Simulation summary

PBE+D3 gives a neutral Se vacancy in AuGaGeSe<sub>4</sub> (I-4) (supercell size: 35 atoms, reference: pure elements) (remark: doubtful: it includes the strain energy of another functional's geometry) a formation energy of 1.63 eV.

DFT (PBEsol) predicts that a slab cut parallel to the (110) plane of zinc germanium arsenide (around 8 Å in thickness) has a computed band gap of 0.32 eV.

DFT (PBE) gives a PdBiSb(100) slab (P-1) (8.0 Å thick film) a mean distance to the nearest neighbour of 2.734 Å, a distance between the film's outermost nuclei of 6.582 Å and a shortest distance between two atoms of 2.651 Å.

r2SCAN meta-GGA predicts that ZnCdCu2F8 (I422) has a largest spin moment on one atom of 0.769 μB.

DFT (PBEsol) gives a sheet of VSn2S2Se4 (C2/m) (1 layer) (remark: doubtful: it includes the strain energy of another functional's geometry) a formation energy of -0.44 eV/atom.

PW91 predicts that a neutral Ru vacancy (site 1 of 2) in beta-RuP4 (P-1) (30-atom cell) has a computed widest gap near the Fermi level of 0.394 eV and a computed gap between filled and empty levels of 0.000 eV. In experiments on undoped RuP4 (h, triclinic, P-1), the band gap is 0.64 eV (powder, 400 to 550 K, thermal gap, twice the resistivity activation energy, resistivity vs temperature).

DFT (PBEsol) gives half-Heusler LiMgAs (remark: doubtful) a static dielectric constant of 12.4.

DFT-LDA gives a neutral Li vacancy in LiCoAs (P4/nmm) (24-atom cell) a density of states within about 0.4 eV of the Fermi level of 0.683 states/eV per atom.

DFT-LDA predicts that a slab cut parallel to the (10-10) plane of aluminum arsenide (around 14 Å in thickness) has a computed band gap of 1.38 eV.

DFT (PBE) gives cubic gallium phosphide a lattice constant a of 5.504 Å, a density of 4.012 g/cm³, a mean distance to the nearest neighbour of 2.383 Å and a mean distance from P to its 4 nearest neighbours of 2.383 Å. As measured, it has a = 5.45 Å (zincblende, table headed low temperature) and a density of 4.13 g/cm³ (theoretical density).

DFT (PBEsol) gives CoCu3Al2 (R-3m) a volume of 14.3 Å³/atom.

MACE-MPA-0 (machine-learned potential) predicts that the (100) surface of ZrGe (Pnma) (14.0 Å film) has a surface energy of 1.87 J/m2.

rVV10 gives a Sn-on-Sb substitution (site 2 of 3) in GeBiSb<sub>3</sub>Se<sub>7</sub> (P3m1) (substitution level 1/12) a computed gap between filled and empty levels of 0.000 eV.

RPBE predicts that a (001) film of In2Sn (about 7 Å thick ({110} on the underlying tetragonal axes)) has a density of states within about 0.2 eV of the Fermi level of 0.475 states/eV per atom.

DFT-LDA gives an ordered Sn<sub>0.5</sub>Ge<sub>0.5</sub>O<sub>2</sub>(100) slab (P-42<sub>1</sub>m) (9.3 Å thick film) a computed band gap of 1.21 eV.

r2SCAN+rVV10 predicts that ordered Sn<sub>0.375</sub>Ge<sub>0.625</sub> (P-43m) has a computed band gap of 0.00 eV.

DFT (PBE) predicts that Sn<sub>3</sub>Ge<sub>4</sub>SiC<sub>2</sub> (Cm) has a computed band gap of 0.00 eV.

SevenNet-l3i5 (machine-learned potential) predicts that In2Ga4As3P3 (Cm) has a formation energy of -0.32 eV/atom.

r2SCAN meta-GGA gives a slab cut parallel to the (110) plane of NiPd (approximately 8 Å thick, {100} in cubic notation, with cobalt replacing the outermost nickel) a density of states within about 0.2 eV of the Fermi level of 1.125 states/eV per atom, a spin polarisation near the Fermi level of -73.76 % and a largest spin moment on one atom of 2.293 μB.

DFT (PBE) gives Sn2Ge3Si3 (Cm) a formation energy of 0.13 eV/atom.

r2SCAN meta-GGA gives a Ti<sub>5</sub>MoN<sub>6</sub>(100) slab (C2/m) (4.5 Å thick film) a density of states within about 0.2 eV of the Fermi level of 0.694 states/eV per atom.

MACE-MPA-0 (machine-learned potential) predicts that a neutral Ta-on-vanadium antisite in Ta<sub>2</sub>VB<sub>6</sub> (R-3m) (supercell size: 36 atoms, reference: pure elements) has a formation energy of 0.08 eV.

HSE06 hybrid DFT predicts that cesium tetrabromoaluminate (Pnma) has a computed band gap of 5.45 eV.

r2SCAN meta-GGA predicts that a CuRu<sub>3</sub>(111) slab (Pm-3m) (6.5 Å thick film) (remark: doubtful) has a work function of 5.02 eV.

DFT (PBE) gives a slab cut parallel to the (110) plane of niobium monoxide (thickness ~8 Å, Ru replacing the outermost Nb atoms) a work function of 4.93 eV.

vdW-DF2 predicts that a Nb-on-Zr substitution in Hf<sub>2</sub>ZrBC<sub>2</sub> (P3m1) (substitution level 1/4) has a density of states within about 0.4 eV of the Fermi level of 0.250 states/eV per atom.

DFT (PBEsol) predicts that a neutral Li-on-Nb antisite in Li<sub>2</sub>NbBiO<sub>6</sub> (R3) (40-atom supercell) has a mean outward shift of the defect site's first shell of neighbours of -0.028 Å and a largest shift of a host atom of 0.512 Å.

SevenNet-l3i5 (machine-learned potential) gives Sc2AlInGa2N6 (C2) a shear modulus (Hill average) of 85.70 GPa, a Young's modulus (Hill average) of 222.3 GPa, a highest zone-centre vibration of the computed cell of 651.4 cm⁻¹, an energy of mixing from Sc2AlIn3N6 and Sc2AlGa3N6 in the C2/m structure of 15.88 meV/atom, a Poisson's ratio (Hill average) of 0.297 and a longitudinal speed of sound in a polycrystal of 7.128 km/s.

PBE+D3(BJ) predicts that a two-dimensional structure of vanadium diselenide (P-3m1) (layer number N = 1) has a cleavage energy of 0.61 J/m2.

DFT (PBE) gives a magnesium germanium nitride(11-20) slab (P3m1) (9.6 Å thick film) an ionization potential of 4.82 eV.

PET-OMat-S (machine-learned potential) predicts that AgCu<sub>4</sub>Al<sub>5</sub> (Cm) has a shear modulus (Hill average) of 49.37 GPa and a Young's modulus (Hill average) of 127.5 GPa.

DFT-LDA predicts that MoCoNi<sub>3</sub>Si<sub>7</sub> (R3m) has a density of states within about 0.4 eV of the Fermi level of 0.444 states/eV per atom.